Computed values

Formula	Case	Functional	Remark	Result
gas-phase dissociative ionization e⁻ + SnMe(OMe) → Sn(OMe)⁺ + CH3 + 2 e⁻	-	r2SCAN-D4//ωB97X-D3(BJ)	not checked against measurements	thermodynamic energy threshold E_thr at 0 K 8.77 eV
amorphous InGaZnO_x (In/Ga/Zn molar ratio 3/1/1)	O atom (bonded to 3 In and 1 Zn; 2.95 Å from the defect) at an O vacancy holding one H (charge +1; as H on metal; the missing O was bonded to 2 In and 1 Zn; nearest metals In at 1.9 Å, In at 2.2 Å, Zn at 3.0 Å, Ga at 3.2 Å and In at 3.7 Å)	r2SCAN	such values missed their lab check; a learned potential made the glass; includes a lasting rearrangement of the glass	¹⁷O QCC (C_Q) 1.23 MHz; ηQ 0.83